Calculated properties

We ran r2SCAN+U on Na2FeO4 in Cmcm and found that its electron density of states mass is 9.6 m_e, its effective density of conduction states at 300 K is 7.4e+20 per cm³, its distance to the next conduction band of its spin is 0.15 eV, its hole mass is 5.0 m_e, its hole density of states mass is 4.8 m_e and its effective density of valence states at 300 K is 2.7e+20 per cm³.

We ran r2SCAN on K3Sr2RuO6 in C2/m and found that its electron density of states mass is 13 m_e, its effective density of conduction states at 300 K is 1.2e+21 per cm³, its distance to the next conduction band of its spin is 0.00 eV, its hole mass is 8.7 m_e, its hole density of states mass is 15 m_e and its effective density of valence states at 300 K is 1.5e+21 per cm³.

We ran r2SCAN+rVV10 on Cs6AlSb3 in P2_1/m and found that its electron density of states mass is 0.55 m_e, its effective density of conduction states at 300 K is 1e+19 per cm³, its distance to the next conduction band is 0.11 eV, its hole mass is 1.5 m_e, its hole density of states mass is 1.2 m_e and its effective density of valence states at 300 K is 3.5e+19 per cm³.

We ran r2SCAN on lindgrenite (Cu3Mo2O8(OH)2) and found that its electron density of states mass is 4.3 m_e, its effective density of conduction states at 300 K is 2.2e+20 per cm³, its distance to the next conduction band of its spin is 0.00 eV, its distance to the conduction bottom of the other spin is 0.23 eV, its hole mass is 8.3 m_e and its hole density of states mass is 9.0 m_e.

When V2Mo2O11 in R-3m is calculated with r2SCAN+rVV10, the electron density of states mass is 1.4 m_e, the effective density of conduction states at 300 K is 4.2e+19 per cm³, the distance to the next conduction band is 0.00 eV, the hole mass is 3.1 m_e, the hole density of states mass is 5.4 m_e and the effective density of valence states at 300 K is 3.2e+20 per cm³.

When KNaHgSe2 in P2/c is calculated with r2SCAN+rVV10, the electron density of states mass is 0.38 m_e, the effective density of conduction states at 300 K is 5.9e+18 per cm³, the distance to the next conduction band is 0.57 eV, the hole mass is 1.4 m_e, the hole density of states mass is 2.5 m_e and the effective density of valence states at 300 K is 1e+20 per cm³.

We ran r2SCAN on Li3Tl(NO3)4 in R32 and found that its electron density of states mass is 18 m_e, its effective density of conduction states at 300 K is 2e+21 per cm³, its distance to the next conduction band is 0.00 eV, its hole mass is 7.4 m_e, its hole density of states mass is 12 m_e and its effective density of valence states at 300 K is 1.1e+21 per cm³.

When YCrF6 in Fm-3m is calculated with r2SCAN+U, the electron density of states mass is 4.4 m_e, the effective density of conduction states at 300 K is 2.4e+20 per cm³, the distance to the next conduction band of its spin is 0.01 eV, the hole mass is 9.8 m_e, the hole density of states mass is 10 m_e and the effective density of valence states at 300 K is 8.1e+20 per cm³.

We ran r2SCAN+rVV10 on KNaAs3 in Fmmm and found that its electron density of states mass is 0.46 m_e, its effective density of conduction states at 300 K is 7.9e+18 per cm³, its distance to the next conduction band is 0.05 eV, its hole mass is 0.54 m_e, its hole density of states mass is 0.60 m_e and its effective density of valence states at 300 K is 1.2e+19 per cm³.

We ran r2SCAN+rVV10 on K5SbO4Br2 in Amm2 and found that its electron density of states mass is 0.57 m_e, its effective density of conduction states at 300 K is 1.1e+19 per cm³, its distance to the next conduction band is 2.39 eV, its hole mass is 4.7 m_e, its hole density of states mass is 6.0 m_e and its effective density of valence states at 300 K is 3.6e+20 per cm³.

When C5H5NO3S in P21/c is calculated with r2SCAN+rVV10, the electron density of states mass is 4.4 m_e, the effective density of conduction states at 300 K is 2.3e+20 per cm³, the distance to the next conduction band is 0.00 eV, the hole mass is 12 m_e, the hole density of states mass is 17 m_e and the effective density of valence states at 300 K is 1.7e+21 per cm³.

When Re2OCl8 in C2/m is calculated with r2SCAN+rVV10, the electron density of states mass is 5.8 m_e, the effective density of conduction states at 300 K is 3.5e+20 per cm³, the distance to the next conduction band of its spin is 0.22 eV, the hole mass is 7.2 m_e, the hole density of states mass is 7.0 m_e and the effective density of valence states at 300 K is 4.7e+20 per cm³.

When CuWO3F2 in P2_1/m is calculated with r2SCAN, the electron density of states mass is 17 m_e, the effective density of conduction states at 300 K is 1.7e+21 per cm³, the distance to the next conduction band of its spin is 0.00 eV, the hole mass is 13 m_e, the hole density of states mass is 10 m_e and the effective density of valence states at 300 K is 8.4e+20 per cm³.

We ran r2SCAN on CeTaO4Br in C2/m and found that its electron density of states mass is 21 m_e, its effective density of conduction states at 300 K is 2.5e+21 per cm³, its distance to the next conduction band is 0.00 eV, its hole mass is 1.2 m_e, its hole density of states mass is 8.3 m_e and its effective density of valence states at 300 K is 6.1e+20 per cm³.

When NbSeBr3 in P2/c is calculated with r2SCAN+rVV10, the electron density of states mass is 2.1 m_e, the effective density of conduction states at 300 K is 7.6e+19 per cm³, the distance to the next conduction band is 0.25 eV, the hole mass is 2.3 m_e, the hole density of states mass is 2.3 m_e and the effective density of valence states at 300 K is 8.5e+19 per cm³.

We ran r2SCAN on YSiO in R-3m and found that its electron density of states mass is 3.2 m_e, its effective density of conduction states at 300 K is 1.4e+20 per cm³, its distance to the next conduction band is 0.41 eV, its hole mass is 0.94 m_e, its hole density of states mass is 1.9 m_e and its effective density of valence states at 300 K is 6.4e+19 per cm³.

When C12H19BiN2O4S in Pc is calculated with r2SCAN+rVV10, the electron density of states mass is 4.6 m_e, the effective density of conduction states at 300 K is 2.5e+20 per cm³, the distance to the next conduction band is 0.00 eV, the hole mass is 8.6 m_e, the hole density of states mass is 6.5 m_e and the effective density of valence states at 300 K is 4.1e+20 per cm³.

When Bi2ScO4F in P4/mmm is calculated with r2SCAN, the electron density of states mass is 0.28 m_e, the effective density of conduction states at 300 K is 3.7e+18 per cm³, the distance to the next conduction band is 2.45 eV, the hole mass is 0.98 m_e, the hole density of states mass is 4.0 m_e and the effective density of valence states at 300 K is 2e+20 per cm³.

We ran r2SCAN+U on FeThF6 in I4/mmm and found that its electron density of states mass is 1.2 m_e, its effective density of conduction states at 300 K is 3.3e+19 per cm³, its distance to the next conduction band of its spin is 0.01 eV, its distance to the conduction bottom of the other spin is 0.12 eV, its hole mass is 25 m_e and its hole density of states mass is 15 m_e.

When WMo2Te6 in P-6m2 is calculated with r2SCAN+rVV10, the electron density of states mass is 2.1 m_e, the effective density of conduction states at 300 K is 7.7e+19 per cm³, the distance to the next conduction band is 0.01 eV, the hole mass is 1.2 m_e, the hole density of states mass is 2.4 m_e and the effective density of valence states at 300 K is 9.2e+19 per cm³.

We ran r2SCAN on Cs2Si(OH)6 in R-3 and found that its electron density of states mass is 0.46 m_e, its effective density of conduction states at 300 K is 7.8e+18 per cm³, its distance to the next conduction band is 1.90 eV, its hole mass is 16 m_e, its hole density of states mass is 28 m_e and its effective density of valence states at 300 K is 3.8e+21 per cm³.

We ran r2SCAN on CsRh(HF2)F4 in P-1 and found that its electron density of states mass is 16 m_e, its effective density of conduction states at 300 K is 1.5e+21 per cm³, its distance to the next conduction band of its spin is 1.85 eV, its distance to the conduction bottom of the other spin is 1.43 eV, its hole mass is 11 m_e and its hole density of states mass is 8.8 m_e.

When AcIF2 in P-3m1 is calculated with r2SCAN+rVV10, the electron density of states mass is 1.8 m_e, the effective density of conduction states at 300 K is 6.3e+19 per cm³, the distance to the next conduction band is 0.31 eV, the hole mass is 2.0 m_e, the hole density of states mass is 4.3 m_e and the effective density of valence states at 300 K is 2.2e+20 per cm³.

We ran r2SCAN+U on Sr2TiMoO6 in C2/m and found that its electron density of states mass is 0.91 m_e, its effective density of conduction states at 300 K is 2.2e+19 per cm³, its distance to the next conduction band of its spin is 0.53 eV, its hole mass is 4.5 m_e, its hole density of states mass is 12 m_e and its effective density of valence states at 300 K is 1.1e+21 per cm³.

When InCrTeO6 in P-31c is calculated with r2SCAN+U, the electron density of states mass is 0.36 m_e, the effective density of conduction states at 300 K is 5.5e+18 per cm³, the distance to the next conduction band of its spin is 1.42 eV, the hole mass is 3.7 m_e, the hole density of states mass is 5.0 m_e and the effective density of valence states at 300 K is 2.8e+20 per cm³.

When ReSe2Cl12 in Fdd2 is calculated with r2SCAN+rVV10, the electron density of states mass is 7.6 m_e, the effective density of conduction states at 300 K is 5.3e+20 per cm³, the distance to the next conduction band of its spin is 0.02 eV, the hole density of states mass is 15 m_e, the effective density of valence states at 300 K is 1.5e+21 per cm³ and the distance to the next valence band of its spin is 0.03 eV.

When Bi2Sn6Se9 in Cmcm is calculated with r2SCAN+rVV10, the electron density of states mass is 0.31 m_e, the effective density of conduction states at 300 K is 4.4e+18 per cm³, the distance to the next conduction band is 0.00 eV, the hole mass is 0.32 m_e, the hole density of states mass is 0.34 m_e and the effective density of valence states at 300 K is 4.9e+18 per cm³.

When MgHgSe2 in C2/m is calculated with r2SCAN+rVV10, the electron density of states mass is 0.94 m_e, the effective density of conduction states at 300 K is 2.3e+19 per cm³, the distance to the next conduction band is 2.01 eV, the hole mass is 0.70 m_e, the hole density of states mass is 2.6 m_e and the effective density of valence states at 300 K is 1e+20 per cm³.

We ran r2SCAN+rVV10 on C10H11N3O3 in Cc and found that its electron density of states mass is 5.7 m_e, its effective density of conduction states at 300 K is 3.5e+20 per cm³, its distance to the next conduction band is 0.00 eV, its hole mass is 2.5 m_e, its hole density of states mass is 6.3 m_e and its effective density of valence states at 300 K is 4e+20 per cm³.

We ran r2SCAN+rVV10 on Cs2LiYBi2 in Ibam and found that its electron density of states mass is 2.7 m_e, its effective density of conduction states at 300 K is 1.1e+20 per cm³, its distance to the next conduction band is 0.04 eV, its hole mass is 0.84 m_e, its hole density of states mass is 1.5 m_e and its effective density of valence states at 300 K is 4.6e+19 per cm³.

When GaSeBr7 in Pc is calculated with r2SCAN+rVV10, the electron density of states mass is 6.0 m_e, the effective density of conduction states at 300 K is 3.7e+20 per cm³, the distance to the next conduction band is 0.00 eV, the hole mass is 4.7 m_e, the hole density of states mass is 4.9 m_e and the effective density of valence states at 300 K is 2.7e+20 per cm³.

We ran r2SCAN on ScNiAs in F-43m and found that its electron density of states mass is 3.8 m_e, its effective density of conduction states at 300 K is 1.9e+20 per cm³, its distance to the next conduction band is 1.59 eV, its hole mass is 0.38 m_e, its hole density of states mass is 1.2 m_e and its effective density of valence states at 300 K is 3.1e+19 per cm³.